DFT results

When PdAgZn₁₄ (space group P4/mmm) is calculated with r2SCAN, the rigidity modulus is 23.6 GPa, the elastic modulus (E) is 65.8 GPa, the ν is 0.39, the calculated density is 8.27 g/cc, the inverse volume compressibility is 101 GPa and the Ranganathan–Ostoja-Starzewski anisotropy index is 0.25.